With PBEsol, we obtain for Ta2CN in Imm2, No. 44 (Imm2 order with 62% unlike pairs) a N(E) within ~0.4 eV of E_F of 0.500 states/eV per atom.